Si–Si cleavage step in silicon wet etching by aqueous HF₂⁻ with NH₄⁺ (cluster model Si(SiH₃)F₂-SiH₃), 1 M pre-complexed etchant, +3 explicit H2O, associative route; PBE0-D3(BJ)/SMD//B3LYP-D4 (remark: this method missed its lab check; the change with temperature is unreliable; rough, as its top isn't a saddle; B3LYP-D4 and ωB97M-V disagree, so the saddle may be misplaced); log10 of the Eyring rate constant per bond (s⁻¹) at 80 °C and 1 M preassociated etchant: 0.4
CH₃CCH* dissociation into CH₃C* and CH* on the Co/Si-terminated CoSi₂(110) surface; r²SCAN+rVV10//rev-vdW-DF2 (remark: the same calculation in rev-vdW-DF2 missed its lab check); activation barrier relative to the adsorbed reactant: 1.99 eV; apparent activation energy relative to the gas-phase reactant: -0.88 eV
the gas-phase dissociation YCl2(NHtBu) → YCl2 + NHtBu; CCSD(T)//ωB97X-D3(BJ) (remark: not checked against measurements); energy required to break the bond at T = 0 K: 4.19 eV
product complex of the gas-phase ligand exchange Ti(N(CH3)2)2Cl2 + Zn(C2H5)2 → Ti(N(CH3)2)2(C2H5)Cl + Zn(C2H5)Cl, total electron spin 0; ωB97X-D3(BJ); Ti-Cl bond length (bond that breaks during the reaction): 2.56 Å; Mayer bond index of the Ti-Cl bond that the reaction cleaves: 0.58; Zn-C bond length (bond that breaks during the reaction): 4.37 Å; Mayer bond index of the Zn-C bond that the reaction cleaves: 0.00; separation of the titanium and carbon atoms between which the reaction forms a bond: 2.06 Å; bond order (Mayer) of the Ti–C bond formed on going from reactants to products: 1.18
amorphous Ga-Zn-O with Ga:Zn = 1:1, Zn atom (neighbours O at 1.87, 1.92, 2.02 and 2.08 Å; nearest metal Zn at 2.69 Å; 2.59 Å from the defect) at interstitial H (charge +1; as a hydroxyl; nearest metals Zn at 2.3 Å, Zn at 2.4 Å, Zn at 2.4 Å, Zn at 2.6 Å and Ga at 3.6 Å); LAK on r²SCAN geometries (remark: such values missed their lab check; a learned potential made the glass); ⁶⁷Zn quadrupolar coupling constant C_Q: 20.5 MHz; EFG asymmetry parameter η: 0.79
activated complex through which WCl₅ and GeH₄ exchange ligands in the gas phase to form WHCl₄ and GeH₃Cl, on the S = 1/2 spin surface; ωB97X-D3(BJ); d(Ge–Cl) of the forming bond: 2.47 Å; BO_Mayer(Ge–Cl) of the forming bond: 0.50
Zn₀.₆₇Mg₀.₃₃O in the zinc blende structure with Se on 2.08% of anion sites, 0 GPa, Zn₃₂Mg₁₆O₄₇Se quasirandom supercell, single configuration; r²SCAN+rVV10 (remark: not checked against measurements); lattice constant a: 4.563 Å
AlN (0001) face bearing H₂O on one in four first-layer Al atoms and OH on all the others, once it has adsorbed 6.0 HF/nm², removal of one surface atom as AlF3(g), 1.00 nm² slab cell; RPBE//r²SCAN+rVV10 (remark: not checked against measurements; a rebuilt layer, which a real surface needn't reach; an upper bound; the polar slab has an unscreened field; the starting surface has a lower form); removal energy at the easiest site found, with any ligands taken from the surface: 2.68 eV
amorphous Ga-Zn-O with Ga:Zn = 1:2, Zn atom (bonded to 4 O at 1.92 to 2.11 Å), quenched structure 6, no defects; LAK on r²SCAN geometries (remark: such values missed their lab check; a learned potential made the glass); ⁶⁷Zn quadrupolar coupling constant C_Q: -19.6 MHz
low-density non-crystalline InGaZnO₄ (mass density 4.75 g/cm³), Zn atom (neighbours O at 1.93, 2.01 and 2.08 Å; H at 1.58 Å; nearest metal Zn at 3.07 Å; 1.58 Å from the defect) at two interstitial H from a split H2 (charge 0; as one H on metal and a hydroxyl; the metals nearest to either H are Zn at 1.6 Å, Ga at 2.5 Å, Zn at 2.5 Å, Ga at 3.2 Å and In at 3.7 Å); HSE06 on r²SCAN geometries (remark: such values missed their lab check; a learned potential made the glass; the sign means little, as η is near 1); ⁶⁷Zn quadrupolar coupling constant C_Q: 25.3 MHz; EFG asymmetry parameter η: 0.94
Co(acac)3 adsorbed on Co/Si-terminated CoSi(100) precovered with 5.1 Cl per nm², 1.56 nm² cell, acac: acetylacetonate; rev-vdW-DF2; longest C–C bond in the adsorbed species: 1.51 Å; Co–O bond distance in the adsorbate: 1.88 Å; C–O bond distance in the adsorbate: 1.28 Å
amorphous Ga-Zn oxide (Ga:Zn = 5:1), O vacancy with one H 2.9 Å away (charge 0; as H on metal; the missing O was bonded to 3 Ga; the metals nearest to the vacant site are Ga at 1.7 Å, Ga at 1.8 Å, Ga at 2.2 Å, Ga at 3.4 Å and Ga at 3.4 Å); HSE06 on r²SCAN geometries (remark: not checked against measurements; a learned potential made the glass; this form is never the stable one in HSE06); rms width of the whole ESR spectrum from In, Ga and H hyperfine coupling: 95.7 mT; square root of the second central moment of the full EPR spectrum due to In, Ga and H hyperfine interactions without the nucleus contributing most: 10.8 mT; spin-density participation ratio normalised to a cell of about 170 atoms: 0.032